DFT results

transition-state theory on rev-vdW-DF2//r2SCAN+rVV10 (no better than guessing on published processes) predicts that the initial uptake of bis(tert-butylimido)bis(dimethylamido)molybdenum after the inhibitor bis(dimethylamino)dimethylsilane (100 Pa; a full layer wherever it stays) on bare TiN(100) versus amorphous SiO2 with 4.1 OH per nm² (precursor at 10 Pa) (remark: this method missed its lab check on sticking probabilities; first steps on ideal surfaces, not a film's selectivity; one patch of a glass that a learned potential made; the slab has a lower form; this approach missed its lab check on selectivity; uptake on SiO2 is rough; uptake on TiN(100) may be too low) has a base-10 logarithm of the TiN(100)-to-SiO<sub>2</sub> uptake rate ratio at 150 °C of 16.8 and a base-10 logarithm of the TiN(100)-to-SiO<sub>2</sub> uptake rate ratio at 250 °C of 15.9.